The reaction O-Fe(C5H5)* + O3 → O-Fe(C5H5O3)* (oxidant's insertion; following O-H* + FeCp2 → O-Fe(C5H5)* + CpH; the grafted Fe is bonded to one O and one OH of the surface) on α-cristobalite SiO2(101) with 4.9 single silanols per nm² (1.63 nm² cell) was studied in r2SCAN+rVV10, where its TS bond distance C-O, shorter of the two bonds formed in the reaction equals 1.46 Å, its TS bond distance C-O, longer of the two bonds formed in the reaction equals 2.12 Å and its lower bound on ν‡ (imaginary mode, absolute value) equals 332 cm-1.